reaction SiN(C(CH3)(NCH3))(CH3)* → Me-amd* + Si* on Co/Si-terminated CoSi(100), Me-amd: N,N'-dimethylacetamidinate by r2SCAN+rVV10//rev-vdW-DF2 (remark: not checked against measurements; the slab's lower magnetic state isn't used) → ΔE_rxn (species adsorbed separately) -0.56 eV
the reaction Al(CH3)3F* + TiF3* → Al(CH3)2F* + Ti(CH3)F3* on Al-terminated Al3Ti(110) by r2SCAN+rVV10//rev-vdW-DF2 (remark: this method puts whole depositions too far uphill; may include the slab's own magnetism) → ΔE_rxn (species adsorbed separately) -1.09 eV
reaction Al(acac)(CH3)* → Al(CH3)* + acac* on Ru(10-15), acac: acetylacetonate by optB88-vdW//rev-vdW-DF2 (remark: this method puts whole depositions too far uphill) → ΔE_rxn (species adsorbed separately) 0.08 eV
Mo(NH3)F3* → MoF3* + NH3* on the Mo/N-terminated β-Mo2N(001) surface by rev-vdW-DF2 (remark: this method puts whole depositions too far uphill; the program warned about an electronic state) → ΔE_rxn (species adsorbed separately) -0.12 eV
bare Cu(111), reaction Ru(tmm)(CO)3 → Ru(tmm)(CO)2* + CO* (Ru(tmm)(CO)3 = tricarbonyl(trimethylenemethane)ruthenium) at a full inhibitor layer of acetylacetone (enol) (bound by Hacac → C5H7O2* + ½ H2; 2.7 per nm²), less one molecule per cell,, 1.48 nm² cell by optB88-vdW//r2SCAN+rVV10 (remark: not checked against measurements; the inhibitors move aside, over an unknown barrier) → ΔE, separated reactants → adsorbed products -1.05 eV
dissociation of adsorbed SiH4 into SiH3* and H* on Si-terminated NiSi2(111) by optB88-vdW//rev-vdW-DF2 (remark: not checked against measurements) → ΔE_rxn (species adsorbed separately) -0.71 eV
splitting of adsorbed SiHCl into adsorbed SiCl and one hydrogen adatom on the silicon-terminated (10-11) plane of hexagonal MoSi2 by RPBE//rev-vdW-DF2 (remark: not checked against measurements) → ΔE_rxn (species adsorbed separately) -0.48 eV
scission of surface-bound CH3C(C)CH into surface-bound CH3CC and CH on the Al/Sc termination of Al3Sc(111) by RPBE//rev-vdW-DF2 (remark: not checked against measurements) → ΔE_rxn (species adsorbed separately) 0.92 eV
the reaction SiF3I* → SiF2I* + F* on Si-terminated CoSi2(111) by rev-vdW-DF2 (remark: not checked against measurements) → ΔE_rxn (species adsorbed separately) -0.55 eV
clean Mo(110), reaction AlEt3 → AlEt2* + Et* (AlEt3 = triethylaluminium) at a full inhibitor layer of butanethiol (bound by BuSH → C4H9S* + ½ H2; 5.9 per nm²), 1.54 nm² cell by rev-vdW-DF2//r2SCAN+rVV10 (remark: not checked against measurements; the inhibitors move aside, over an unknown barrier) → ΔE, separated reactants → adsorbed products 2.14 eV
reaction (Cp)* → cyclo[CCHCHCHCH]* + H* on Si-terminated C49-TiSi2(021) (axes a < c < b) by optB88-vdW//rev-vdW-DF2 (remark: not checked against measurements) → ΔE_rxn (species adsorbed separately) -0.09 eV
bare β-Si3N4(0001), reaction Hf(NMe2)3* → Hf(NMe2)2* + NMe2* (further dissociation; following Hf(NMe2)4 → Hf(NMe2)3* + NMe2*; the grafted Hf is bonded to one N of the surface), 1.50 nm² cell by HSE06-D3(BJ)//r2SCAN+rVV10 (remark: not checked against measurements; other bonds change too; the initial surface has a lower form) → net energy change on reaction, ΔE 0.72 eV